Q: What does PET-OMAD-S (machine-learned potential) give for ZrSi2N4 [Pm] (ε_[100] = +2%, uniaxial)?
A: The cell volume per atom is 12.2 A^3/atom.

Q: What does PET-MAD-S 1.6 (machine-learned potential) give for ordered Cs0.5Li1.5O [P-3m1]?
A: The cell volume per atom is 20.6 A^3/atom.